Calculated properties

| formula | symmetry | theory | E_form [eV/atom] |
|---|---|---|---|
| AlIrPtSc | F-43m | DFT-r2SCAN | -1.09 |